First-principles data

CoAsO4 (C2/m) by TASK (remark: doubtful) -> hole mass (harmonic mean over directions) 5.023 m_e
MgS2C2O6F6 (R-3) by r2SCAN+D3(BJ) (remark: doubtful) -> hole mass (harmonic mean over directions) 7.668 m_e
Bi2Ca5O2 (P4/mmm) by MS0 -> hole mass (harmonic mean over directions) 0.206 m_e
Zn2HgCd2S5 (Cm) by LDA -> hole mass (harmonic mean over directions) 0.218 m_e
As2O3 (C2), ultrathin sheet, 4 ML by LDA -> hole mass (harmonic mean over directions) 1.010 m_e
Pb2CaTe3 (Immm) by vdW-DF3-opt1 -> hole mass (harmonic mean over directions) 0.168 m_e
SnAuAs (C2) by HSE06 (remark: doubtful: the gap is so narrow that the bands may be inverted) -> hole mass (harmonic mean over directions) 0.201 m_e
Zn2Si2PSbAs2 (C2) by r2SCAN -> hole mass (harmonic mean over directions) 0.187 m_e
MnPbBr4 (P2/m) by LDA+U -> hole mass (harmonic mean over directions) 0.991 m_e, largest spin moment on one atom 4.606 μB
TlCaBr3 (P2_1/m) by r2SCAN+rVV10 -> hole mass (harmonic mean over directions) 0.971 m_e
Zr3HfLi2N6 (Cm) by PBEsol (remark: doubtful: it relaxed to a cell whose proportions differ from the given one's by over 8%) -> hole mass (harmonic mean over directions) 0.761 m_e, energy of mixing from LiHf2N3 and LiZr2N3 in the P-3m1 structure 0.370 meV/atom
Al4GaN5 (I-4) by r2SCAN (remark: doubtful) -> hole mass (harmonic mean over directions) 0.643 m_e